Formula	Case	Theory	Remark	Ru 3d5/2 relative binding energy (substrate line set to zero) [eV]
bare RuAl(110) surface	surface Ru atom (bonded to 6 Al and 4 Ru, and to C and S of the adsorbate; level with the adsorbate-free surface's top heavy atom) beside intact adsorbed COS, at a coverage of 1.00/nm²	RPBE ΔSCF on r²SCAN+rVV10 geometries	its lab check passed, but had no case like this; at best metastable, as a reacted form is lower	0.26